Relaxed structures from a DFT study of HCOOH adsorbed on Ir(211) precovered with 1.6 acac per nm²

They can include metastable forms and reference structures, such as a clean host or a free molecule. Learned potentials proposed many of the starting structures, and made any amorphous part.

A slab (C16H23Ir120O8), relaxed in rev-vdW-DF2 with the first 60 atoms held:
167
Lattice="13.643 0 0 -2.7286 13.3674 0 0 0 27.5" pbc="T T F"
Ir 6.822 0 6
Ir -0.273 1.337 6
Ir 6.276 2.674 6
Ir -0.819 4.01 6
Ir 5.73 5.347 6
Ir -1.364 6.684 6
Ir 5.184 8.02 6
Ir -1.91 9.357 6
Ir 4.639 10.694 6
Ir -2.456 12.031 6
Ir 2.183 0.446 6.788
Ir 8.732 1.782 6.788
Ir 1.637 3.119 6.788
Ir 8.186 4.456 6.788
Ir 1.091 5.792 6.788
Ir 7.64 7.129 6.788
Ir 0.546 8.466 6.788
Ir 7.094 9.803 6.788
Ir 0 11.139 6.788
Ir 6.549 12.476 6.788
Ir 11.187 0.891 7.575
Ir 4.093 2.228 7.575
Ir 10.642 3.565 7.575
Ir 3.547 4.901 7.575
Ir 10.096 6.238 7.575
Ir 3.002 7.575 7.575
Ir 9.55 8.912 7.575
Ir 2.456 10.248 7.575
Ir 9.004 11.585 7.575
Ir 1.91 12.922 7.575
Ir 0 0 8.363
Ir 6.549 1.337 8.363
Ir -0.546 2.674 8.363
Ir 6.003 4.01 8.363
Ir -1.091 5.347 8.363
Ir 5.457 6.684 8.363
Ir -1.637 8.02 8.363
Ir 4.912 9.357 8.363
Ir -2.183 10.694 8.363
Ir 4.366 12.031 8.363
Ir 9.004 0.446 9.151
Ir 1.91 1.782 9.151
Ir 8.459 3.119 9.151
Ir 1.364 4.456 9.151
Ir 7.913 5.792 9.151
Ir 0.819 7.129 9.151
Ir 7.367 8.466 9.151
Ir 0.273 9.803 9.151
Ir 6.822 11.139 9.151
Ir -0.273 12.476 9.151
Ir 4.366 0.891 9.938
Ir 10.914 2.228 9.938
Ir 3.82 3.565 9.938
Ir 10.369 4.901 9.938
Ir 3.274 6.238 9.938
Ir 9.823 7.575 9.938
Ir 2.729 8.912 9.938
Ir 9.277 10.248 9.938
Ir 2.183 11.585 9.938
Ir 8.732 12.922 9.938
Ir 13.332 1.326 10.72
Ir 6.253 2.675 10.721
Ir 12.797 4.01 10.712
Ir 5.697 5.344 10.723
Ir 12.248 6.681 10.717
Ir 5.153 8.015 10.719
Ir 11.705 9.352 10.717
Ir 4.609 10.683 10.716
Ir 11.16 12.028 10.716
Ir 4.068 13.366 10.711
Ir 7.61 7.124 11.445
Ir -0.028 11.135 11.447
Ir 2.149 0.443 11.454
Ir 8.715 1.78 11.452
Ir 1.601 3.108 11.459
Ir 8.159 4.457 11.461
Ir 1.07 5.788 11.455
Ir 0.511 8.465 11.465
Ir 7.066 9.8 11.459
Ir 6.519 12.473 11.456
Ir 11.188 0.889 12.348
Ir 4.103 2.225 12.295
Ir 10.653 3.572 12.277
Ir 3.56 4.87 12.299
Ir 10.102 6.242 12.329
Ir 3.003 7.594 12.288
Ir 9.551 8.908 12.266
Ir 2.459 10.264 12.315
Ir 9.012 11.589 12.298
Ir 1.912 12.918 12.258
Ir 6.563 1.336 13.111
Ir 13.08 2.672 13.084
Ir 6.018 4.015 13.142
Ir -1.075 5.349 13.111
Ir 5.452 6.678 13.145
Ir -1.628 8.023 13.124
Ir -2.172 10.688 13.115
Ir 4.357 12.034 13.105
Ir 0.015 -0.001 13.15
Ir 4.924 9.363 13.168
Ir 8.434 3.104 13.743
Ir 8.997 0.447 13.778
Ir 1.856 1.797 13.767
Ir 1.346 4.454 13.778
Ir 7.886 5.815 13.78
Ir 0.793 7.122 13.779
Ir 7.323 8.437 13.76
Ir 0.268 9.814 13.786
Ir 6.763 11.164 13.765
Ir -0.317 12.458 13.757
Ir 4.287 0.871 14.535
Ir 3.17 6.214 14.499
Ir 9.186 10.22 14.536
Ir 3.752 3.559 14.557
Ir 10.3 4.902 14.577
Ir 9.724 7.578 14.574
Ir 2.683 8.869 14.55
Ir 2.086 11.601 14.56
Ir 8.678 12.887 14.56
Ir 10.816 2.202 14.655
H 4.912 9.786 15.626
O 12.423 2.741 16.022
H 7.271 0.694 16.284
H -1.518 10.062 16.331
C 5.167 0.269 16.392
O 9.781 2.69 16.395
O 10.158 8.268 16.427
C 10.028 9.627 16.412
O 2.557 12.274 16.406
C 9.852 4.025 16.547
C 11.161 4.704 16.53
H 0.464 5.05 16.531
C 3.794 0.811 16.583
O 3.713 3.224 16.641
C 12.354 3.884 16.561
O 4.959 9.921 16.641
C 8.647 10.155 16.583
O 8.601 12.567 16.628
O 2.83 9.109 16.666
H 6.279 2.086 16.789
H 11.117 11.452 16.825
H 3.077 0.039 16.894
C 6.393 0.997 16.875
H 7.758 4.37 16.871
H 7.93 9.377 16.877
C 11.242 10.364 16.913
H 11.226 5.672 17.035
C 3.549 2.109 17.213
C -0.061 4.386 17.249
C 3.838 9.58 17.215
C 8.364 11.455 17.185
C 8.72 4.618 17.345
H 8.813 5.71 17.413
H 0.614 3.555 17.482
H 6.582 0.731 17.931
H 11.416 10.095 17.971
H -0.296 4.978 18.144
H 3.838 9.734 18.304
H 8.729 4.185 18.361
H 6.621 11.248 18.361
C 7.685 11.498 18.52
H 2.033 1.661 18.645
C 3.034 2.125 18.622
H 7.747 12.506 18.947
H 2.964 3.153 18.998
H 8.1 10.75 19.21
H 3.678 1.52 19.279

A slab (C16H23Ir120O8), relaxed in rev-vdW-DF2 with the first 60 atoms held:
167
Lattice="13.643 0 0 -2.7286 13.3674 0 0 0 27.5" pbc="T T F"
Ir 6.822 0 6
Ir -0.273 1.337 6
Ir 6.276 2.674 6
Ir -0.819 4.01 6
Ir 5.73 5.347 6
Ir -1.364 6.684 6
Ir 5.184 8.02 6
Ir -1.91 9.357 6
Ir 4.639 10.694 6
Ir -2.456 12.031 6
Ir 2.183 0.446 6.788
Ir 8.732 1.782 6.788
Ir 1.637 3.119 6.788
Ir 8.186 4.456 6.788
Ir 1.091 5.792 6.788
Ir 7.64 7.129 6.788
Ir 0.546 8.466 6.788
Ir 7.094 9.803 6.788
Ir 0 11.139 6.788
Ir 6.549 12.476 6.788
Ir 11.187 0.891 7.575
Ir 4.093 2.228 7.575
Ir 10.642 3.565 7.575
Ir 3.547 4.901 7.575
Ir 10.096 6.238 7.575
Ir 3.002 7.575 7.575
Ir 9.55 8.912 7.575
Ir 2.456 10.248 7.575
Ir 9.004 11.585 7.575
Ir 1.91 12.922 7.575
Ir 0 0 8.363
Ir 6.549 1.337 8.363
Ir -0.546 2.674 8.363
Ir 6.003 4.01 8.363
Ir -1.091 5.347 8.363
Ir 5.457 6.684 8.363
Ir -1.637 8.02 8.363
Ir 4.912 9.357 8.363
Ir -2.183 10.694 8.363
Ir 4.366 12.031 8.363
Ir 9.004 0.446 9.151
Ir 1.91 1.782 9.151
Ir 8.459 3.119 9.151
Ir 1.364 4.456 9.151
Ir 7.913 5.792 9.151
Ir 0.819 7.129 9.151
Ir 7.367 8.466 9.151
Ir 0.273 9.803 9.151
Ir 6.822 11.139 9.151
Ir -0.273 12.476 9.151
Ir 4.366 0.891 9.938
Ir 10.914 2.228 9.938
Ir 3.82 3.565 9.938
Ir 10.369 4.901 9.938
Ir 3.274 6.238 9.938
Ir 9.823 7.575 9.938
Ir 2.729 8.912 9.938
Ir 9.277 10.248 9.938
Ir 2.183 11.585 9.938
Ir 8.732 12.922 9.938
Ir 13.344 1.334 10.718
Ir 6.253 2.672 10.707
Ir 12.792 4.001 10.718
Ir 5.709 5.351 10.711
Ir 12.249 6.681 10.721
Ir 5.153 8.017 10.719
Ir 11.707 9.345 10.723
Ir 4.605 10.694 10.718
Ir 11.162 12.024 10.714
Ir 4.064 13.358 10.719
Ir 7.066 9.797 11.445
Ir 6.52 12.475 11.447
Ir 2.157 0.436 11.454
Ir 8.709 1.78 11.453
Ir 1.61 3.11 11.451
Ir 8.163 4.462 11.478
Ir 1.053 5.783 11.459
Ir 7.611 7.119 11.489
Ir 0.523 8.457 11.46
Ir -0.031 11.133 11.464
Ir 11.195 0.892 12.295
Ir 4.095 2.224 12.286
Ir 10.658 3.55 12.324
Ir 3.55 4.904 12.259
Ir 10.092 6.234 12.289
Ir 3.011 7.557 12.325
Ir 9.569 8.918 12.325
Ir 2.46 10.231 12.294
Ir 9.01 11.577 12.266
Ir 1.908 12.956 12.312
Ir 6.552 1.352 13.114
Ir -0.524 2.669 13.144
Ir 6.014 4.015 13.082
Ir -1.091 5.349 13.128
Ir 5.454 6.695 13.12
Ir -1.615 8.012 13.139
Ir 4.911 9.365 13.124
Ir -2.17 10.685 13.119
Ir -2.721 13.362 13.117
Ir 4.366 12.04 13.155
Ir 8.944 0.455 13.76
Ir 1.876 1.759 13.761
Ir 8.451 3.11 13.774
Ir 1.319 4.449 13.757
Ir 7.89 5.776 13.829
Ir 0.815 7.119 13.796
Ir 7.337 8.521 13.766
Ir 0.248 9.799 13.786
Ir 6.769 11.133 13.756
Ir -0.296 12.471 13.784
Ir 3.76 3.571 14.506
Ir 2.084 11.563 14.504
Ir 8.647 12.902 14.538
Ir 4.334 0.895 14.584
Ir 10.858 2.192 14.551
Ir 10.331 4.884 14.554
Ir 3.212 6.185 14.581
Ir 9.734 7.57 14.586
Ir 2.68 8.935 14.559
Ir 9.179 10.268 14.567
O 7.305 5.807 15.915
H 0.95 7.947 16.167
H 7.096 2.377 16.337
H -2.043 12.691 16.323
C 4.647 3.541 16.433
H 5.53 4.191 16.449
O 9.598 10.931 16.43
C 9.494 12.293 16.419
C 4.952 2.099 16.543
O 10.306 5.317 16.509
O 3.383 5.589 16.517
C 10.276 6.669 16.535
O 4.039 1.161 16.648
O 10.796 1.898 16.622
C 3.357 4.209 16.55
C 8.992 7.392 16.589
C 8.128 12.853 16.584
H 6.584 0.7 16.723
C 7.707 6.708 16.698
H -1.254 6.918 16.653
O 3.078 8.848 16.659
H 13.349 0.733 16.816
H 1.234 4.039 16.833
C 6.379 1.763 16.907
H 7.392 12.093 16.882
C 10.723 13.01 16.907
H 11.471 8.395 17.09
C 10.618 0.792 17.205
H 2.153 2.534 17.181
C 11.493 7.299 17.161
O 1.074 7.921 17.181
H 9.04 8.332 17.151
C 2.163 3.629 17.258
H 6.409 8.149 17.532
C 2.263 8.372 17.466
H 5.895 6.466 17.825
C 6.765 7.133 17.785
H 6.521 1.983 17.982
H 10.901 12.744 17.965
H 11.552 6.999 18.223
H 2.21 3.917 18.324
H 2.518 8.315 18.534
H 9.063 0.42 18.611
C 10.086 0.834 18.606
H 7.272 7.194 18.759
H 10.056 1.867 18.973
H 10.689 0.202 19.275

A slab (C16H23Ir120O8), relaxed in rev-vdW-DF2 with the first 60 atoms held:
167
Lattice="13.643 0 0 -2.7286 13.3674 0 0 0 27.5" pbc="T T F"
Ir 6.822 0 6
Ir -0.273 1.337 6
Ir 6.276 2.674 6
Ir -0.819 4.01 6
Ir 5.73 5.347 6
Ir -1.364 6.684 6
Ir 5.184 8.02 6
Ir -1.91 9.357 6
Ir 4.639 10.694 6
Ir -2.456 12.031 6
Ir 2.183 0.446 6.788
Ir 8.732 1.782 6.788
Ir 1.637 3.119 6.788
Ir 8.186 4.456 6.788
Ir 1.091 5.792 6.788
Ir 7.64 7.129 6.788
Ir 0.546 8.466 6.788
Ir 7.094 9.803 6.788
Ir 0 11.139 6.788
Ir 6.549 12.476 6.788
Ir 11.187 0.891 7.575
Ir 4.093 2.228 7.575
Ir 10.642 3.565 7.575
Ir 3.547 4.901 7.575
Ir 10.096 6.238 7.575
Ir 3.002 7.575 7.575
Ir 9.55 8.912 7.575
Ir 2.456 10.248 7.575
Ir 9.004 11.585 7.575
Ir 1.91 12.922 7.575
Ir 0 0 8.363
Ir 6.549 1.337 8.363
Ir -0.546 2.674 8.363
Ir 6.003 4.01 8.363
Ir -1.091 5.347 8.363
Ir 5.457 6.684 8.363
Ir -1.637 8.02 8.363
Ir 4.912 9.357 8.363
Ir -2.183 10.694 8.363
Ir 4.366 12.031 8.363
Ir 9.004 0.446 9.151
Ir 1.91 1.782 9.151
Ir 8.459 3.119 9.151
Ir 1.364 4.456 9.151
Ir 7.913 5.792 9.151
Ir 0.819 7.129 9.151
Ir 7.367 8.466 9.151
Ir 0.273 9.803 9.151
Ir 6.822 11.139 9.151
Ir -0.273 12.476 9.151
Ir 4.366 0.891 9.938
Ir 10.914 2.228 9.938
Ir 3.82 3.565 9.938
Ir 10.369 4.901 9.938
Ir 3.274 6.238 9.938
Ir 9.823 7.575 9.938
Ir 2.729 8.912 9.938
Ir 9.277 10.248 9.938
Ir 2.183 11.585 9.938
Ir 8.732 12.922 9.938
Ir 13.341 1.333 10.715
Ir 6.25 2.674 10.716
Ir 12.787 4.002 10.718
Ir 5.7 5.347 10.726
Ir 12.253 6.685 10.714
Ir 5.154 8.011 10.719
Ir 11.7 9.349 10.716
Ir 4.607 10.686 10.717
Ir 11.16 12.028 10.716
Ir 4.068 13.364 10.711
Ir 2.158 0.446 11.449
Ir 8.711 1.782 11.451
Ir 1.601 3.111 11.457
Ir 8.161 4.452 11.458
Ir 1.059 5.783 11.461
Ir 7.616 7.129 11.459
Ir 0.523 8.467 11.458
Ir 7.063 9.796 11.451
Ir -0.038 11.133 11.454
Ir 6.518 12.475 11.456
Ir 11.19 0.895 12.299
Ir 4.1 2.226 12.294
Ir 3.562 4.871 12.301
Ir 10.109 6.242 12.279
Ir 3.003 7.592 12.284
Ir 9.553 8.915 12.326
Ir 2.462 10.265 12.319
Ir 9.008 11.58 12.265
Ir 1.911 12.919 12.258
Ir 10.647 3.564 12.353
Ir 0.013 0.002 13.119
Ir 6.543 1.337 13.102
Ir 13.093 2.676 13.136
Ir 6.016 4.008 13.136
Ir -1.088 5.347 13.086
Ir -1.618 8.024 13.116
Ir 4.913 9.356 13.148
Ir -2.177 10.686 13.122
Ir 4.379 12.035 13.127
Ir 5.466 6.689 13.152
Ir 7.887 5.783 13.748
Ir 8.943 0.463 13.765
Ir 1.851 1.794 13.765
Ir 8.448 3.116 13.776
Ir 1.349 4.452 13.782
Ir 0.799 7.123 13.773
Ir 7.343 8.482 13.781
Ir 0.267 9.812 13.787
Ir 6.784 11.122 13.759
Ir -0.315 12.462 13.758
Ir 4.278 0.87 14.536
Ir 3.174 6.216 14.498
Ir 8.645 12.897 14.539
Ir 10.85 2.189 14.564
Ir 3.756 3.558 14.556
Ir 9.758 7.576 14.577
Ir 2.68 8.868 14.551
Ir 9.182 10.25 14.57
Ir 2.091 11.603 14.56
Ir 10.273 4.877 14.653
H 4.912 9.807 15.623
O 11.891 5.414 16.006
H 7.249 0.706 16.288
H -2.054 12.712 16.301
C 5.153 0.28 16.393
O 9.255 5.362 16.4
O 9.621 10.932 16.427
O 2.553 12.287 16.409
C 9.495 12.29 16.41
C 10.633 7.377 16.523
C 3.775 0.813 16.587
O 10.793 1.875 16.635
O 3.712 3.225 16.634
C 11.826 6.554 16.551
C 9.325 6.695 16.555
H -0.136 7.827 16.61
O 4.958 9.947 16.634
C 8.121 12.831 16.586
O 2.842 9.1 16.669
H 13.329 0.744 16.808
H 6.26 2.104 16.791
H 3.068 0.034 16.903
C 6.373 1.015 16.88
H 7.233 7.009 16.904
H 7.398 12.059 16.884
C 10.718 13.022 16.898
H 10.701 8.345 17.028
C 10.601 0.765 17.208
C 3.509 2.113 17.2
C 3.848 9.587 17.213
C -0.595 7.05 17.253
H 0.134 6.24 17.379
C 8.196 7.287 17.358
H 8.273 8.382 17.404
H 6.552 0.752 17.94
H 10.903 12.752 17.955
H -0.841 7.52 18.216
H 3.852 9.738 18.302
H 8.228 6.873 18.381
H 1.827 1.876 18.476
H 9.038 0.353 18.593
C 10.047 0.799 18.601
C 2.895 2.145 18.568
H 9.98 1.831 18.962
H 2.963 3.153 18.994
H 3.36 1.406 19.236
H 10.66 0.188 19.281

A slab (C16H23Ir120O8), relaxed in rev-vdW-DF2 with the first 60 atoms held:
167
Lattice="13.643 0 0 -2.7286 13.3674 0 0 0 27.5" pbc="T T F"
Ir 6.822 0 6
Ir -0.273 1.337 6
Ir 6.276 2.674 6
Ir -0.819 4.01 6
Ir 5.73 5.347 6
Ir -1.364 6.684 6
Ir 5.184 8.02 6
Ir -1.91 9.357 6
Ir 4.639 10.694 6
Ir -2.456 12.031 6
Ir 2.183 0.446 6.788
Ir 8.732 1.782 6.788
Ir 1.637 3.119 6.788
Ir 8.186 4.456 6.788
Ir 1.091 5.792 6.788
Ir 7.64 7.129 6.788
Ir 0.546 8.466 6.788
Ir 7.094 9.803 6.788
Ir 0 11.139 6.788
Ir 6.549 12.476 6.788
Ir 11.187 0.891 7.575
Ir 4.093 2.228 7.575
Ir 10.642 3.565 7.575
Ir 3.547 4.901 7.575
Ir 10.096 6.238 7.575
Ir 3.002 7.575 7.575
Ir 9.55 8.912 7.575
Ir 2.456 10.248 7.575
Ir 9.004 11.585 7.575
Ir 1.91 12.922 7.575
Ir 0 0 8.363
Ir 6.549 1.337 8.363
Ir -0.546 2.674 8.363
Ir 6.003 4.01 8.363
Ir -1.091 5.347 8.363
Ir 5.457 6.684 8.363
Ir -1.637 8.02 8.363
Ir 4.912 9.357 8.363
Ir -2.183 10.694 8.363
Ir 4.366 12.031 8.363
Ir 9.004 0.446 9.151
Ir 1.91 1.782 9.151
Ir 8.459 3.119 9.151
Ir 1.364 4.456 9.151
Ir 7.913 5.792 9.151
Ir 0.819 7.129 9.151
Ir 7.367 8.466 9.151
Ir 0.273 9.803 9.151
Ir 6.822 11.139 9.151
Ir -0.273 12.476 9.151
Ir 4.366 0.891 9.938
Ir 10.914 2.228 9.938
Ir 3.82 3.565 9.938
Ir 10.369 4.901 9.938
Ir 3.274 6.238 9.938
Ir 9.823 7.575 9.938
Ir 2.729 8.912 9.938
Ir 9.277 10.248 9.938
Ir 2.183 11.585 9.938
Ir 8.732 12.922 9.938
Ir 13.337 1.328 10.717
Ir 6.247 2.666 10.72
Ir 12.793 4.008 10.721
Ir 5.708 5.342 10.708
Ir 12.248 6.675 10.721
Ir 5.158 8.021 10.714
Ir 11.705 9.353 10.712
Ir 4.609 10.692 10.72
Ir 11.165 12.033 10.71
Ir 4.067 13.361 10.715
Ir 7.618 7.12 11.447
Ir 7.068 9.796 11.447
Ir 2.147 0.444 11.469
Ir 8.7 1.787 11.484
Ir 1.598 3.112 11.459
Ir 8.162 4.445 11.485
Ir 1.064 5.79 11.451
Ir 0.511 8.459 11.456
Ir -0.021 11.136 11.456
Ir 6.525 12.472 11.451
Ir 11.201 0.88 12.32
Ir 4.1 2.246 12.324
Ir 10.638 3.563 12.292
Ir 3.549 4.899 12.261
Ir 10.098 6.248 12.343
Ir 3.008 7.576 12.292
Ir 9.551 8.902 12.295
Ir 2.472 10.219 12.298
Ir 9.014 11.582 12.265
Ir 1.912 12.937 12.28
Ir 13.64 0.004 13.139
Ir 6.556 1.328 13.109
Ir -0.538 2.665 13.122
Ir 6.01 4.016 13.107
Ir -1.074 5.351 13.138
Ir 5.454 6.689 13.109
Ir 12.001 8.024 13.111
Ir 4.926 9.359 13.144
Ir -2.157 10.708 13.096
Ir 4.367 12.04 13.162
Ir 6.774 11.131 13.749
Ir 9.016 0.426 13.775
Ir 1.916 1.793 13.794
Ir 8.432 3.112 13.838
Ir 1.323 4.439 13.762
Ir 7.858 5.826 13.769
Ir 0.761 7.145 13.765
Ir 7.324 8.447 13.761
Ir 0.25 9.801 13.777
Ir -0.291 12.474 13.781
Ir 10.882 2.208 14.549
Ir 3.182 6.221 14.529
Ir 9.227 10.26 14.514
Ir 2.081 11.561 14.493
Ir 4.329 0.851 14.56
Ir 3.738 3.584 14.574
Ir 10.291 4.89 14.589
Ir 9.781 7.593 14.578
Ir 2.66 8.909 14.555
Ir 8.651 12.875 14.592
H 3.885 13.157 15.68
O 7.889 3.099 15.931
H 6.15 6.194 16.29
H -1.117 9.403 16.341
O 4.248 4.322 16.39
C 4.07 5.676 16.383
O 10.985 2.64 16.494
C 10.919 3.99 16.526
H -1.446 7.657 16.502
C 10.029 10.303 16.483
C 8.697 10.886 16.545
H 10.862 11.012 16.541
O 8.653 12.255 16.512
O 4.795 1.105 16.614
H -0.619 4.391 16.555
C 9.608 4.663 16.591
C 2.674 6.159 16.582
O 2.574 8.57 16.632
C 10.426 8.895 16.558
O 6.803 0.017 16.651
O 9.59 7.886 16.665
C 8.381 3.881 16.78
H 5.093 7.545 16.772
C -1.755 8.655 16.839
H 6.58 10.596 16.758
H 1.993 5.357 16.898
C 5.257 6.463 16.874
C 12.13 4.635 17.15
H 7.57 9.144 17.134
C 5.841 0.725 17.167
H 9.622 5.601 17.158
H 12.017 5.724 17.207
C 2.37 7.451 17.188
C 7.516 10.237 17.213
H 5.44 6.221 17.937
H -1.599 8.74 17.931
H 6.621 3.692 17.992
C 7.675 3.98 18.1
H 6.009 0.983 18.224
H 12.268 4.225 18.166
H 7.513 10.527 18.278
H 0.677 7.129 18.434
H 7.754 4.997 18.509
C 1.722 7.468 18.541
H 8.176 3.3 18.811
H 1.721 8.483 18.955
H 2.217 6.768 19.23

A slab (C15H21Ir120O6), relaxed in rev-vdW-DF2 with the first 60 atoms held:
162
Lattice="13.643 0 0 -2.7286 13.3674 0 0 0 27.5" pbc="T T F"
Ir 6.822 0 6
Ir -0.273 1.337 6
Ir 6.276 2.674 6
Ir -0.819 4.01 6
Ir 5.73 5.347 6
Ir -1.364 6.684 6
Ir 5.184 8.02 6
Ir -1.91 9.357 6
Ir 4.639 10.694 6
Ir -2.456 12.031 6
Ir 2.183 0.446 6.788
Ir 8.732 1.782 6.788
Ir 1.637 3.119 6.788
Ir 8.186 4.456 6.788
Ir 1.091 5.792 6.788
Ir 7.64 7.129 6.788
Ir 0.546 8.466 6.788
Ir 7.094 9.803 6.788
Ir 0 11.139 6.788
Ir 6.549 12.476 6.788
Ir 11.187 0.891 7.575
Ir 4.093 2.228 7.575
Ir 10.642 3.565 7.575
Ir 3.547 4.901 7.575
Ir 10.096 6.238 7.575
Ir 3.002 7.575 7.575
Ir 9.55 8.912 7.575
Ir 2.456 10.248 7.575
Ir 9.004 11.585 7.575
Ir 1.91 12.922 7.575
Ir 0 0 8.363
Ir 6.549 1.337 8.363
Ir -0.546 2.674 8.363
Ir 6.003 4.01 8.363
Ir -1.091 5.347 8.363
Ir 5.457 6.684 8.363
Ir -1.637 8.02 8.363
Ir 4.912 9.357 8.363
Ir -2.183 10.694 8.363
Ir 4.366 12.031 8.363
Ir 9.004 0.446 9.151
Ir 1.91 1.782 9.151
Ir 8.459 3.119 9.151
Ir 1.364 4.456 9.151
Ir 7.913 5.792 9.151
Ir 0.819 7.129 9.151
Ir 7.367 8.466 9.151
Ir 0.273 9.803 9.151
Ir 6.822 11.139 9.151
Ir -0.273 12.476 9.151
Ir 4.366 0.891 9.938
Ir 10.914 2.228 9.938
Ir 3.82 3.565 9.938
Ir 10.369 4.901 9.938
Ir 3.274 6.238 9.938
Ir 9.823 7.575 9.938
Ir 2.729 8.912 9.938
Ir 9.277 10.248 9.938
Ir 2.183 11.585 9.938
Ir 8.732 12.922 9.938
Ir 13.344 1.334 10.718
Ir 6.254 2.672 10.708
Ir 12.792 3.999 10.716
Ir 5.709 5.35 10.714
Ir 12.249 6.68 10.72
Ir 5.153 8.018 10.721
Ir 11.705 9.346 10.72
Ir 4.609 10.693 10.717
Ir 11.16 12.025 10.715
Ir 4.065 13.359 10.72
Ir 7.065 9.796 11.445
Ir 6.52 12.475 11.448
Ir 2.157 0.437 11.454
Ir 8.71 1.781 11.454
Ir 1.61 3.11 11.453
Ir 8.162 4.463 11.479
Ir 1.051 5.782 11.462
Ir 7.607 7.119 11.492
Ir 0.521 8.457 11.456
Ir -0.036 11.136 11.462
Ir 11.196 0.892 12.296
Ir 4.095 2.221 12.287
Ir 10.658 3.549 12.325
Ir 3.552 4.897 12.26
Ir 10.093 6.234 12.286
Ir 3.017 7.54 12.299
Ir 9.566 8.918 12.325
Ir 2.457 10.253 12.265
Ir 9.006 11.578 12.266
Ir 1.907 12.964 12.314
Ir 6.553 1.354 13.116
Ir -0.522 2.67 13.143
Ir 6.014 4.016 13.085
Ir 12.55 5.345 13.121
Ir 5.446 6.693 13.126
Ir -1.615 8.012 13.125
Ir 4.896 9.362 13.139
Ir -2.176 10.684 13.116
Ir -2.72 13.361 13.118
Ir 4.362 12.042 13.154
Ir 8.943 0.455 13.761
Ir 1.876 1.759 13.764
Ir 8.455 3.114 13.776
Ir 1.321 4.454 13.761
Ir 7.891 5.78 13.835
Ir 0.829 7.122 13.789
Ir 7.33 8.521 13.769
Ir 0.249 9.794 13.781
Ir 6.763 11.131 13.756
Ir -0.291 12.465 13.786
Ir 3.76 3.573 14.502
Ir 2.629 8.92 14.509
Ir 2.091 11.529 14.505
Ir 8.645 12.901 14.538
Ir 4.336 0.895 14.585
Ir 10.859 2.192 14.553
Ir 10.33 4.884 14.557
Ir 3.193 6.221 14.615
Ir 9.742 7.572 14.579
Ir 9.174 10.267 14.566
O 7.353 5.792 15.931
H -2.043 12.685 16.321
H 7.099 2.316 16.36
C 4.658 3.51 16.423
H 5.546 4.155 16.442
O 9.596 10.928 16.428
C 9.493 12.29 16.419
C 4.952 2.065 16.536
C 3.371 4.185 16.547
O 10.447 5.374 16.491
O 3.408 5.562 16.514
C 10.362 6.726 16.513
O 4.023 1.139 16.64
O 10.799 1.895 16.624
H -1.175 7.119 16.58
C 9.042 7.389 16.585
C 8.128 12.851 16.584
H 6.563 0.648 16.749
C 7.792 6.645 16.745
H 13.351 0.728 16.818
H 1.25 4.032 16.84
C 6.368 1.714 16.924
H 7.391 12.093 16.882
C 10.724 13.004 16.907
C 11.558 7.414 17.122
H 11.457 8.507 17.083
C 10.621 0.79 17.208
H 2.158 2.519 17.18
H 9.063 8.327 17.152
C 2.177 3.613 17.259
H 6.043 6.319 17.949
C 6.946 6.939 17.947
H 6.65 8.002 17.907
H 6.497 1.938 18
H 10.904 12.736 17.963
H 11.663 7.09 18.172
H 2.232 3.899 18.325
H 9.054 0.453 18.606
C 10.091 0.831 18.608
H 7.524 6.801 18.873
H 10.095 1.859 18.99
H 10.671 0.17 19.269
